Within r²SCAN+SOC, In3As2Sb (010) (Cmc21, #36) (11.4 Å film) (remark: doubtful: it includes the strain energy of another functional's geometry) is found to have a surface energy γ of 0.47 J m-2.
Within DFT (r2SCAN), a neutral indium vacancy (site 1 of 4) in Rh-In compound RhIn5 (Pmma, #51) (24-atom cell) is found to have a density of electronic states g(E) within roughly 0.4 eV on either side of the Fermi level of 0.417 states/eV per atom.
Within MS-PBEl, Cs2RuO2Cl4 (101) (I4/mmm, #139) (11.6 Å film) is found to have a conduction band minimum below the vacuum level of 4.18 eV.
A substitutional lead impurity at the tin site (5-fold site) in strontium rhodium tin antimonide Sr2Rh4Sn3Sb (C222, #21) (1 in 9) was studied in DFT (r2SCAN), where its unit-cell edge length a equals 6.483 Å, its b lattice parameter equals 6.489 Å, its c-axis length equals 10.62 Å, its average bond length at the dopant site (5 nearest neighbors) equals 2.714 Å and its ΔV_atom/V_atom equals 0.608 %.
Within HSE06+D3(BJ), a substitutional bromine impurity at the sulfur site in BSF (P21/m, #11) (1 in 16) is found to have a theoretical energy separation between the highest filled and lowest empty states of 0.000 eV.
ScSCl (Pmmn, #59) was studied in TASK, where its electron band mass equals 1.24 m_e.
Within DFT (PBEsol), a neutral tellurium vacancy (site 3 of 3) in a sheet of bismuth telluride Bi2Te3 (30-atom cell, Bi-rich) is found to have a formation enthalpy of 0.97 eV.
Within DFT (r2SCAN), a neutral native indium interstitial in Cu-In-Bi compound CuIn2Bi2 (C2/c, #15) (30-atom cell) is found to have a density of electronic states g(E) within roughly 0.4 eV on either side of the Fermi level of 0.382 states/eV per atom.
Within DFT (r2SCAN), the (110) surface of hafnium molybdenum silicide HfMoSi4 (P4/mmm, #123) (9.1 Å film) is found to have a density of electronic states g(E) within roughly 0.2 eV on either side of the Fermi level of 0.480 states/eV per atom.
Within DFT (r2SCAN), Ga3AlAs2Sb2 (010) (Cm, #8) (6.3 Å film) is found to have a theoretical minimum direct energy gap of 0.595 eV.
Within DFT (r2SCAN), the (101) surface of Pd-Cu compound Pd3Cu2 (P4/mmm, #123) (10.8 Å film) is found to have a ⟨d_NN⟩ of 2.568 Å, a slab thickness between the outermost nuclei of 10.27 Å and a separation of the closest pair of atoms of 2.477 Å.
Within optPBE-vdW, the (110) surface of FeRhCoGa (F-43m) (6.2 Å film) is found to have a density of electronic states g(E) within roughly 0.2 eV on either side of the Fermi level of 0.728 states/eV per atom, a degree of spin polarisation around E_F of -44.56 % and a highest spin magnetic moment among all atomic sites of 2.969 μ_B.
Within hybrid DFT (HSE06), the (110) surface of Ba-Pd-Zn compound BaPdZn2 (Cmcm, #63) (11.8 Å film) is found to have a density of electronic states g(E) within roughly 0.2 eV on either side of the Fermi level of 0.402 states/eV per atom.
Within hybrid DFT (HSE06), the erbium cobalt germanide ErCo2Ge2 (I4/mmm, #139) is found to have a density of electronic states g(E) within roughly 0.2 eV on either side of the Fermi level of 0.236 states/eV per atom, a degree of spin polarisation around E_F of -0.22 % and a highest spin magnetic moment among all atomic sites of 3.017 μ_B.
the titanium cobalt nickel silicide Ti4CoNi3Si4 (Pm, #6) was studied in DFT (PBEsol), where its enthalpy of formation equals -0.90 eV/atom.
Within hybrid DFT (HSE06), Sr2Ni4GeSi (10-10) (P-3m1, #164) (3.5 Å film) is found to have a theoretical band gap of 0.00 eV.
Within DFT (PBEsol), the (10-10) surface of RuRh2Ga3 (P-3m1) (7.3 Å film) is found to have a WF of 4.58 eV.
Within r²SCAN+SOC, the La-In compound La5In3 (I4/mcm, #140) (remark: doubtful: it includes the strain energy of another functional's geometry) is found to have an enthalpy of formation of -0.55 eV/atom.
Within DFT (r2SCAN), a substitutional antimony impurity at the iron site in iron boride FeB (Cmcm, #63) (1 in 12) is found to have a unit-cell edge length a of 2.978 Å, a b lattice parameter of 7.680 Å, a c-axis length of 2.967 Å and an average bond length at the dopant site (7 nearest neighbors) of 2.354 Å.
Within TM, a neutral tungsten vacancy in yttrium tungsten nitride YWN3 (Cmcm, #63) (30-atom cell) is found to have a total magnetic moment per cell of 5.995 μ_B and a highest spin magnetic moment among all atomic sites of 1.035 μ_B.
The (11-20) surface of PbCdSnS3 (P3m1) (8.1 Å film) was studied in DFT (r2SCAN), where its conduction band minimum below the vacuum level equals 3.24 eV.
Within PET-OMat-S+D3(BJ) (machine-learned potential), a neutral interstitial hydrogen atom in scandium aluminum nitride ScAl4N5 (Cm, #8) (50-atom cell, from the pure elements) is found to have a formation enthalpy of 0.48 eV.
In4Sn4BiSb3 (P-43m) was studied in rMS-RPBEl, where its enthalpy of formation equals 0.11 eV/atom.
Se substituting for As (site 7 of 8) in Ga7AlAs8 (P3m1) (4.17% Se) was studied in DFT (r2SCAN), where its unit-cell edge length a equals 4.015 Å, its c-axis length equals 26.30 Å, its average bond length at the dopant site (4 nearest neighbors) equals 2.562 Å and its ΔV_atom/V_atom equals 0.779 %.
Within DFT (LDA), a neutral Pt-on-Ge antisite (site 2 of 3) in Ba2Pt3CuGe4 (P-4m2) (30-atom cell) is found to have a density of electronic states g(E) within roughly 0.4 eV on either side of the Fermi level of 0.537 states/eV per atom.
The (11-20) surface of PdCo2NiGe2 (P3m1) (8.0 Å film) was studied in DFT (PBEsol), where its ⟨d_NN⟩ equals 2.382 Å, its slab thickness between the outermost nuclei equals 6.191 Å and its separation of the closest pair of atoms equals 2.281 Å.
Within PET-OMat-S (machine-learned potential), the (110) surface of Pt-Ni compound Pt3Ni (Pmmm, #47) (4.4 Å film) is found to have a surface energy γ of 1.61 J m-2.
Within hybrid DFT (HSE06), a neutral iridium vacancy in Mg-Sc-Ir-Pt compound MgScIrPt (P4mm, #99) (32-atom cell, from the pure elements) (remark: doubtful: it includes the strain energy of another functional's geometry) is found to have a formation enthalpy of 2.00 eV.
Within PET-OMat-S (machine-learned potential), the Rh-Co-Pt compound RhCo3Pt2 (P-3m1, #164) is found to have a C44 of 81.45 GPa, a ν_VRH of 0.256, an isotropic aggregate V_P of 4.718 km s⁻¹, an isotropic aggregate V_S of 2.703 km s⁻¹ and a θ_D^el of 377.0 K.
the chromium aluminum fluoride CrAlF6 (R-3, #148) was studied in SevenNet-0 (machine-learned potential), where its bulk elastic modulus equals 38 GPa.
Within HSE12s, the (11-20) surface of Au-Ag-In compound Au3Ag2In (P-6m2, #187) (8.9 Å film) is found to have a density of electronic states g(E) within roughly 0.2 eV on either side of the Fermi level of 0.306 states/eV per atom.
Within hybrid DFT (HSE06), the magnesium bismuth oxide MgBi4O8 (P-1, #2) is found to have an enthalpy of formation of -1.20 eV/atom.